First-principles data

InSiSe3 [R-3] (temperature: 300) was studied in Boltzmann equation in r2SCAN+rVV10, where its orientation-averaged phonon thermal conductivity at 300 K from r²SCAN Boltzmann transport calculations equals 3.29 W/(m·K), its κ_lat along the lowest-conductivity axis (T = 300 K, r2SCAN+rVV10) equals 1.36 W/(m·K), its κ_L,max/κ_L,min at 300 K (r2SCAN, BTE) equals 3.14, its average frequency-normalised phonon broadening at 300 K from r2SCAN including dispersion interactions equals 1.7 % and its wave-like tunneling fraction of the lattice thermal conductivity at 300 K from the Boltzmann transport equation with r2SCAN equals 3.61 %.